DFT results

Formula, Theory, Remark, Thermodynamic threshold (T = 0 K) [eV]
the gas-phase ion-pair formation e⁻ + Mo(CO)(PMe3) → Mo(PMe3)⁻ + CO⁺ + e⁻, r2SCAN-D4//ωB97X-D3(BJ), not checked against measurements, 15.65